Simulation summary

PET-OMAD-S (machine-learned potential) gives Al2S4Sr (I422, tetragonal) a ΔH_f of -1.46 eV atom⁻¹. MACE-MPA-0 (machine-learned potential) predicts that Au2CuPSe4 (I-4, tetragonal) has a ΔH_f of -0.02 eV atom⁻¹. r2SCAN+rVV10 predicts that Hf2Se4Te2W (P3m1, trigonal) has a ΔH_f of -0.92 eV atom⁻¹. MACE-MPA-0+D3(BJ) (machine-learned potential) predicts that La2NaS6Ta (P2_1/c, monoclinic) has a ΔH_f of -1.77 eV atom⁻¹.